When the reaction Ni(tmeda)Cl2* → Ni(CH3N(CH3)CH2CHN(CH3)CH3)Cl2* + H* on Al/Ni-terminated NiAl(110) precovered with 3.0 CH3CH(CH2)CH3 per nm² (1.64 nm² cell, tmeda: tetramethylethylenediamine) is calculated with RPBE//rev-vdW-DF2 (remark: the layer rearranges into a higher form than its reference, and a lower one may exist; may be bound too weakly, as this method favours another spin), the energy of the transition state relative to the gas-phase reactant is 4.46 eV and the energy of the transition state less that on the clean surface, both relative to the gas is 1.91 eV.

When wurtzite AlN with Ca on 16.7% of the cation sites and Zr on 16.7% of the cation sites ((0001) film at +1% biaxial strain, one quasi-random Al32Ca8Zr8N48 cell, uniform polarization reversal through the layered hexagonal structure) is calculated with DFT-r2SCAN (remark: not checked against measurements), the switching barrier is 258.9 meV per formula unit, the energy of the reversed state relative to the start, with the dopants left in place is -15.6 meV per formula unit and the spontaneous polarization (half the charge switched along c) is 105.6 μC/cm².

When Mg_1 on Ag(111) is calculated with DFT-PBEsol (remark: the same calculation in r2SCAN+rVV10 missed its lab check on barriers), the hopping diffusion barrier in the easiest direction is 0.042 eV.

When the first intermediate in the aqueous cleavage of the Sn-O bond of Sn(OH)3-OZn(OH)(H2O)2 (a cluster model of an oxide of In, Ga, Zn or Sn, such as IGZO or ITO) by HF with H3O⁺ (3 further explicit waters, etchant at 1 mol/L, its parts already together, a path on which the metal first binds the new group; at this point: with the bond whole and a new group other than water on the metal) is calculated with B3LYP-D4/C-PCM, the angle between the new bond and the bond to the leaving group is 89 degrees.

We ran harmonic transition-state theory on optB88-vdW//rev-vdW-DF2 on the elementary step Co(CO)₂(NO)* + * → Co(CO)₂* + NO* on Co(0001) (remark: the same calculation in rev-vdW-DF2 missed its lab check on barriers; a ligand is bound by another atom than usual) and found that its log10 of the forward rate constant in s⁻¹ (200 °C) is 11.8, its log10 of the forward rate constant in s⁻¹ (300 °C) is 12.0 and its log10 of the forward rate constant in s⁻¹ (400 °C) is 12.1.

When a Ni atom occupying a Ru lattice site in ruthenium monosilicide (space group Pm-3m, No. 221) is calculated with RPBE on r²SCAN geometries (remark: not checked against measurements), the solution energy (against bulk Ni and bulk Ru) is 1.36 eV.

We ran r²SCAN+rVV10 on an I atom occupying a S lattice site in ordered GeSe₀.₂₅S₀.₇₅ (space group P-1, No. 2) (chemically ordered alloy, 2i site, 3 Ge neighbors, mean bond length 2.43 Å) and found that its distance from the I atom to its nearest neighbour, Ge (charge +1) is 2.79 Å and its displacement of the I atom from the lattice site (charge +1) is 0.10 Å.

When a surface N atom (bonded to 5 Ta, and to Mo of the adsorbate; 0.6 Å below the adsorbate-free surface's top heavy atom) beside intact adsorbed MoOCl4 on distorted, bare (100) slab of cubic TaN (coverage 0.65 × 10¹⁴ cm⁻²) is calculated with PBEsol ΔSCF on r²SCAN+rVV10 geometries (remark: its lab check passed, but had no case like this; the thin slab distorts; the surface is metastable, as it has a lower form; partly dissociated, with a bond stretched by over 18%; the slab is probably too thin, so it may be 0.4 eV off; at best metastable, as a reacted form is lower), the core-level N 1s binding energy (from the Fermi level, calibrated to one measured line) is 398.14 eV and the core-level N 1s binding-energy shift (relative to the substrate's own line) is -0.50 eV.

When N on O's site in ZrSiO4 (space group I41/amd) (charge +2, spin 1/2, about C1 symmetry, nucleus: Zr with 8 O at 2.04 to 2.53 Å, 3.43 Å from the atom with the most spin) is calculated with r²SCAN on HSE06 geometries (remark: a lower, rearranged state exists), the quadrupole coupling eQVzz/h of ⁹¹Zr is -44.1 MHz and the net spin on the atom (in its Voronoi cell) is 0.005 electrons.

When a W atom occupying a Hf lattice site next to a La atom occupying a Zr lattice site in ordered Hf₀.₅Zr₀.₅O₂ (space group Pc, No. 7) (polar orthorhombic phase, Hf and Zr in alternate (001) planes, charge -1, spin 1, about C1 symmetry, nucleus: O with 1 W at 2.06 Å, 1 Hf at 2.15 Å and 1 Zr at 2.17 Å, 2.06 Å from the atom with the most spin) is calculated with DFT-HSE06, the principal ¹⁷O hyperfine value (smallest in size) is 1.10 MHz, the principal ¹⁷O hyperfine value (middle in size) is -1.25 MHz, the principal ¹⁷O hyperfine value (largest in size) is 6.76 MHz and the core-polarization part of the isotropic ¹⁷O hyperfine coupling is 1.57 MHz.

When silicon on the hafnium site near the interface of o-Hf₀.₅Zr₀.₅O₂(100) on a-SiO₂ (o-Hf₀.₅Zr₀.₅O₂, d = 6.3 Å from interface 1, 7 O neighbours) is calculated with TASK (remark: one site in one model; shallow levels aren't counted), the stable charge with the Fermi level at the VBM of orthorhombic Hf0.5Zr0.5O2 is 2 e and the stable charge with the Fermi level at the CBM of orthorhombic Hf0.5Zr0.5O2 is -2 e.

When the elementary step NH₃* → NH₂* + H* on Ir(111) precovered with 1.2 cyclopentadienyl groups per nm² (lateral cell area: 1.61 nm²) is calculated with harmonic transition-state theory on r²SCAN+rVV10//rev-vdW-DF2 (remark: the same calculation in rev-vdW-DF2 missed its lab check on clean surfaces' barriers), the log10 of the forward rate constant in s⁻¹ (200 °C) is 0.6, the log10 of the forward rate constant in s⁻¹ (300 °C) is 2.7, the log10 of the forward rate constant in s⁻¹ (400 °C) is 4.2 and the log10 of the backward rate constant in s⁻¹ (300 °C, per site at unit coverages) is 4.3.

When a ferroelectric o-phase (Pca21) Hf₀.₅Zr₀.₅O₂ (001) layer between two grounded Ta-terminated TaN (111) contacts (8 cation planes thick, ordered alloy, rock-salt TaN strained to fit the film, abrupt single-domain model, polarization counted from cubic fluorite, with 1/2 F added for each outermost cation at its top interface, polarized away from the top interface, at the interface that the polarization points away from) is calculated with r²SCAN+rVV10 (remark: not checked against measurements; an electrode reconstructed; the film reconstructed here), the areal density of contacts from the film's Zr to the electrode's Ta is 12.6 per nm², the shortest length of contacts from the film's Zr to the electrode's Ta is 3.13 Å, the mean length of contacts from the film's Zr to the electrode's Ta is 3.55 Å, the areal density of contacts from the film's Hf to the electrode's Ta is 12.6 per nm², the shortest length of contacts from the film's Hf to the electrode's Ta is 3.14 Å and the mean length of contacts from the film's Hf to the electrode's Ta is 3.61 Å.

We ran DFT-HSE06 on a Mn atom occupying a Si lattice site in sinoite (disilicon dinitride oxide) (charge 0, spin 3/2, about C1 symmetry, nucleus: O with 1 Si at 1.62 Å and 1 Mn at 1.77 Å, 1.77 Å from the atom with the most spin) and found that its net p spin on the atom (in its PAW sphere) is 0.053 electrons.

When a single Sb adatom on bare CoSi2(111), ending in a Si-Co-Si trilayer is calculated with r²SCAN+rVV10 (remark: not checked against measurements), the adsorption energy from the free atom (negative if bound) is -4.011 eV.

When the F interstitial next to a vanadium atom occupying a Si lattice site in 4H-silicon carbide (4H polytype, charge -2, spin 1, on the hexagonal site of Si, about Cs symmetry, nucleus: Si with 1 F at 1.86 Å and 4 C at 1.88 to 1.95 Å, 3.08 Å from the atom with the most spin, mean of 2 alike) is calculated with DD-PBE0 on HSE06 geometries (remark: the isotropic part lacks core polarization), the isotropic ²⁹Si hyperfine coupling a is -18.0 MHz and the axial ²⁹Si hyperfine coupling b (A∥ = a + 2b) is -1.14 MHz.

When the reaction Ru(Me-amd)2(CO)2* → Ru(Me-amd)(CO)2* + Me-amd* on Ru(10-15) precovered with 23.6 B per nm² (1.69 nm² cell, Me-amd: N,N'-dimethylacetamidinate) is calculated with RPBE//rev-vdW-DF2 (remark: the search may have missed a lower arrangement of the layer; the barrier may be too low, as DFT didn't follow the whole path; it binds differently on the clean surface; the clean surface's cell may differ in width), the energy of the transition state less that on the clean surface, both relative to the gas is 2.35 eV.

We ran HSE06 (relaxed in HSE06) + transition-state theory with r²SCAN prefactors on Cl interstitial in amorphous InGaZnO₄ (cooling rate 3 K/ps) (site-averaged) (remark: a learned potential made the glass; not checked against measurements; a lower hop is often missed; one hop doesn't show how mobile it is) and found that its log10 of the lowest-barrier hop's rate per second (charge -1, Cl moves to another place, at 100 °C) is -3.0, its log10 of the lowest-barrier hop's rate per second (charge -1, Cl moves to another place, at 250 °C) is 1.5 and its log10 of the lowest-barrier hop's rate per second (charge -1, Cl moves to another place, at 400 °C) is 4.0.

When a Hf atom (in a molecule with no bond to the surface; bonded to 12 C) of intact adsorbed HfCp2Me2 on a-Al₂O₃ functionalized with OH at 7.2 groups/nm² (coverage 0.90 × 10¹⁴ cm⁻²) is calculated with HSE06 ΔSCF on r²SCAN+rVV10 geometries (remark: not checked against measurements; one small patch, and a learned potential made the glass; the surface is metastable, as it has a lower form; less sure for a transition metal in a compound), the core-level Hf 4f7/2 binding-energy shift (relative to Hf bonded to 12 C in gaseous HfCp2Me2) is -0.64 eV.

When interstitial H near the interface of HfO2 on GaAs(110) (1.7 Å into the amorphous HfO2 from interface 2, the lower (110) face of GaAs against HfO2, bonded to 1 O at charge +1, bonded to 1 Ga + 1 Hf at charge -1) is calculated with DFT-HSE06 (remark: one site in one model; the H stays a proton, with its electrons on the stack's own atoms; this method missed its lab check), the isotropic Ga-69 hyperfine coupling of the atom with the most spin (charge state 0) is 1788.0 MHz.

When an O atom (neighbours Ga at 1.88 Å (which has 4 O), Zn at 2.09 Å (4 O), In at 2.21 Å (5 O), Ga at 2.23 Å (5 O); 2.1 Å from the defect) at an O vacancy (charge +2; the missing O was bonded to 1 In and 2 Ga; nearest metals In at 2.0 Å, Ga at 2.3 Å, Ga at 2.5 Å, Ga at 3.5 Å and Ga at 3.7 Å) in amorphous oxide with a metal composition of In:Ga:Zn = 2:3:1 is calculated with HSE06 on r²SCAN geometries (remark: such values missed their lab check; a learned potential made the glass; includes a lasting rearrangement of the glass), the quadrupole coupling C_Q of ¹⁷O is 2.34 MHz and the field-gradient asymmetry η is 0.22.

We ran DFT-HSE06 on substitutional Nb in carbon (space group Fd-3m, No. 227) (charge 0, spin 1/2, about D2d symmetry, nucleus: C with 4 C at 1.52 to 1.55 Å, 3.95 Å from the atom with the most spin, mean of 8 alike) and found that its isotropic ¹³C hyperfine coupling a is 2.23 MHz, its axial ¹³C hyperfine coupling b (A∥ = a + 2b) is 0.52 MHz, its net spin on the atom (in its Voronoi cell) is 0.003 electrons and its net p spin on the atom (in its PAW sphere) is 0.001 electrons.

We ran r²SCAN+rVV10 on rev-vdW-DF2 geometries on an ordered monolayer of the phosphonic acid C12H11O3P (R-PO(OH)2 → RPO3H* + ½ H2, R = biphenyl-4-yl) on bare (111)-oriented nickel surface (4.81 molecules/nm², 2 per cell) (remark: not checked against measurements) and found that its reaction energy per molecule (from the uncoated surface and the gas, negative if favourable) is -2.51 eV and its work function of the uncoated surface is 5.00 eV.

When a Ga atom (neighbours O at 1.82, 1.86 and 1.87 Å; nearest metal Ga at 2.80 Å; 1.78 Å from the defect) at an O vacancy with one H 3.6 Å away (charge 0; as H on metal; the missing O was bonded to 2 Ga and 1 Zn; the metals nearest to the vacant site are Ga at 1.6 Å, Ga at 1.8 Å, Zn at 2.1 Å, Ga at 3.2 Å and Ga at 3.3 Å) in amorphous Ga-Zn oxide (Ga:Zn = 2:1) is calculated with DFT-r2SCAN (remark: a learned potential made the glass; this form is never the stable one in HSE06), the net s spin on the atom (in its PAW sphere) is 0.043 electrons, the net p spin on the atom (in its PAW sphere) is 0.069 electrons and the net d spin on the atom (in its PAW sphere) is 0.017 electrons.

We ran PBEsol on HSE06 geometries on an In atom occupying a Ga lattice site next to a Be atom occupying a Ga lattice site in β-gallium oxide (space group C2/m, No. 12) (net charge 0, electron spin 1/2, host Ga sites with 4 bonds to O averaging 1.84 Å and 6 averaging 2.00 Å, symmetry close to C1) and found that its net spin on all the Be atoms is -0.01 electrons, its net spin on all the Ga atoms is -0.01 electrons, its net spin on all the In atoms is 0.00 electrons and its net spin on all the O atoms is 1.02 electrons.

We ran r²SCAN with a full core hole on a random O atom in amorphous In-Ga-Zn oxide (In:Ga:Zn = 1:3:2) (defect-free) (remark: such values missed their lab check; a learned potential made the glass) and found that its centroid of the O K-edge absorption (over 528 to 548 eV, with 1 eV broadening, calibrated to ZnO's measured peak, mean over 64 sites) is 538.68 eV, its centroid of the O K-edge absorption (over 528 to 548 eV, with 1 eV broadening, calibrated to ZnO's measured peak, lowest of 64 sites) is 538.20 eV, its centroid of the O K-edge absorption (over 528 to 548 eV, with 1 eV broadening, calibrated to ZnO's measured peak, highest of 64 sites) is 539.36 eV, its scatter (1σ) of the centroid of the O K-edge absorption (over 64 sites) is 0.23 eV, its centroid of the O K-edge absorption (over 528 to 548 eV, with 1 eV broadening, calibrated to ZnO's measured peak, mean over the 17 sites where it's bonded to 2 Ga and 1 Zn) is 538.75 eV and its centroid of the O K-edge absorption (over 528 to 548 eV, with 1 eV broadening, calibrated to ZnO's measured peak, mean over the 7 sites where it's bonded to 3 Ga) is 538.78 eV.

We ran HISS on O vacancy with 2 added H atoms near the amorphous La₂O₃/amorphous HfO₂ interface (depth in a-HfO₂ = 0.5 Å, relative to interface 1) (remark: one site in one model; a metastable level in HSE06; the passivant doesn't stay bonded at the defect; includes a wider rearrangement of the stack; its depth differs with its charge; the same calculation in HSE06 missed its lab check) and found that its transition level above valence band of amorphous La2O3 (+4/+3) is 3.98 eV and its transition level above valence band of amorphous La2O3 (+3/+2) is 1.55 eV.

When Sn substituting for Ni at the (011) twin boundary in MnP-type NiSi (most stable site, one solute atom per 0.66 nm²) is calculated with DFT-r2SCAN, the shortest Sn-Ni distance from the solute is 2.60 Å, the shortest Sn-Si distance from the solute is 2.60 Å, the Bader charge of the Sn solute is 0.41 e and the Voronoi volume of the Sn solute is 15.0 Å³.

We ran rev-vdW-DF2 on SiHI₂ on Si-terminated tetragonal WSi₂(112) with 5.6 preadsorbed I atoms per nm² (lateral cell area: 1.24 nm²) (remark: the surface itself rearranges; the layer rearranges into a higher form than its reference, and a lower one may exist; the layer has a lower arrangement that the search missed; may include a further rebuilding of the surface) and found that its net Bader charge on the adsorbate is -0.09 e, its work function change on adsorption is -0.03 eV and its highest harmonic wavenumber of the adsorbate is 2090 cm-1.

We ran rev-vdW-DF2//r²SCAN+rVV10 on the reaction AlCl3(g) + NH2* → NH(AlCl2)* + HCl(g) (exchange with a surface group; the two bonds swap partners) at a surface In atom on otherwise H-terminated InN(0001) (three-quarters of the surface atoms H-terminated, an adjacent In among them, A = 1.30 nm² per cell) (remark: not checked against measurements; a higher saddle may lie on the way; other bonds change too; the saddle covers only a later part of the step; the saddle covers only part of the step; the saddle may be that of another motion; the surface rearranged as it relaxed) and found that its reverse barrier (from an intermediate) is 0.64 eV.

We ran DLPNO-CCSD(T)/CBS//B3LYP-D4 plus ωB97M-V/SMD solvation on the oxidation of the Si-Si bond in the silicon cluster model SiHF₂-SiH₃ by aqueous H₂O₂/HCl (multi-step oxidation pathway, 3 extra explicit waters, 1 mol L⁻¹ pre-associated etchant) (remark: this method missed its lab check; the change with temperature is unreliable) and found that its log10 of the Eyring rate per bond in s⁻¹ (80 °C, 1 mol/L of preassociated etchant) is -0.2.

We ran PBEsol on HSE06 geometries on a Ta atom occupying a Zr lattice site next to a Mg atom occupying a Zr lattice site in m-zirconia (charge -2, spin 1/2, about C1 symmetry, nucleus: Zr with 7 O at 2.06 to 2.28 Å, 3.45 Å from the atom with the most spin) (remark: not checked against measurements) and found that its quadrupole coupling eQVzz/h of ⁹¹Zr is -22.1 MHz.